With r2SCAN+rVV10, we obtain for TiN(111), with a full layer of O in the places of the next N, and H on one O in three (remark: an idealized termination) a d-band center ε_d (top-layer Ti, vs. E_F) of 0.75 eV.